At the PW91 level, the (100) surface of WHfTe<sub>8</sub> (P422) (thickness t = 13.0 Å) shows an average DOS within approximately ±0.2 eV of the Fermi level of 0.584 states/eV per atom. According to DFT (PBE), a (11-20)-oriented film of Bi (~12 Å thick, outermost Bi replaced by In) has an average DOS within approximately ±0.2 eV of the Fermi level of 0.575 states/eV per atom. At the PBEsol+D3 level, a neutral Te vacancy (site 1 of 6) in a sheet of Bi3SbTe6 (20-atom cell) shows an IP of 5.0 eV. According to r2SCAN meta-GGA, neutral antisite niobium on the tantalum sublattice (site 1 of 2) in NbTa<sub>3</sub>C<sub>4</sub> (Cmmm) (32 atoms/cell) has an average DOS within approximately ±0.4 eV of the Fermi level of 0.316 states/eV per atom. According to PBE+D3(BJ), a freestanding sheet of Sn<sub>2</sub>S<sub>3</sub>Se (Pm) (1L) (remark: doubtful) has an IP of 6.4 eV. At the DFT (PBE) level, a sheet of W3S4Se2 (Cm) (2 layers) (remark: doubtful) shows an electron affinity χ of 4.5 eV. At the r2SCAN meta-GGA level, TlCr<sub>2</sub> (I4/mmm) shows an average DOS within approximately ±0.4 eV of the Fermi level of 0.822 states/eV per atom. At the rSCAN level, the (11-20) surface of Al<sub>2</sub>CO (P-6m2) (thickness t = 8.6 Å) shows an IP of 5.3 eV. At the PBE+D3 level, a neutral lanthanum vacancy in Al<sub>2</sub>LaGe<sub>2</sub> (P-3m1) (-1.5% biaxial strain in the (0001) plane, 45-atom supercell) shows an average DOS within approximately ±0.4 eV of the Fermi level of 0.310 states/eV per atom. According to r2SCAN meta-GGA, the (001) surface of CrSi (P213) (6.8 Å film) (remark: doubtful) has a workfunction of 4.4 eV. In the lab, CrSi (P213) shows a work function of 3.47 eV (298 K). At the DFT-LDA level, a sheet of FeNbSe4 (Cm) (3 layers) (remark: doubtful: it includes the strain energy of another functional's geometry) shows a cleavage energy of 0.2 J m⁻². At the DFT (PBEsol) level, the (11-20) surface of MoHfN<sub>2</sub> (P-6m2) (thickness t = 4.5 Å) shows an average DOS within approximately ±0.2 eV of the Fermi level of 0.578 states/eV per atom. At the DFT (PBEsol) level, a neutral Y vacancy (site 3 of 3) in Y6InAlN8 (C2/m) (32-atom cell) shows an average nearest-neighbor outward relaxation at the defect site of 0.173 angstrom and a maximum atomic displacement in the host lattice of 0.245 angstrom. At the r²SCAN+rVV10 level, the (010) surface of LiCoF4 (P21/c) (7.2 Å film) (remark: not the ground state) shows an IP of 8.2 eV. At the HSEsol level, the (001) surface of Cs2O (Pnnm) (8.4 Å film) shows an IP of 1.9 eV. At the r²SCAN+rVV10 level, Pb substituting for Ge (next to 6 Ni and 2 Si) in PdNi7Ge4Si4 (Pm) (25% Pb) shows an average DOS within approximately ±0.4 eV of the Fermi level of 0.319 states/eV per atom. According to HSE06@PBE, vacancy-ordered double perovskite SnCs<sub>2</sub>Br<sub>6</sub> (Fm-3m) has a theoretical min. direct gap of 2.470 eV. According to DFT (PBEsol), Ni<sub>4</sub>YTb (F-43m) has a formation energy per atom of -0.4 eV per atom. At the DFT (PBE) level, Cu substituting for Zn (site 1 of 2) in MgZn3O4 (Amm2) (1 in 12) shows a substitution energy of 2.5 eV. According to HSE06@PBE, a sheet of Sb4Se3Te3 (Pm) (1 layer) has a theoretical min. direct gap of 1.237 eV. At the DFT (PBE) level, the (11-20) surface of MoWC (R3m) (thickness t = 4.5 Å) shows a surface energy γ of 3.2 J m⁻². At the DFT (PBE) level, GaInAlSb<sub>3</sub> (P1) (remark: doubtful: the gap is so narrow that the bands may be crossed or inverted) shows a theoretical band gap of 0.1 eV. At the DFT (PBE) level, the (11-20) surface of Ni<sub>2</sub>Co<sub>4</sub>Rh (R3m) (thickness t = 3.8 Å) shows a workfunction of 4.4 eV. At the PET-OMAD-S+D3(BJ) (machine-learned potential) level, a sheet of BiInSe2Te (R3m) (3 layers) shows a cleavage energy of 0.7 J m⁻².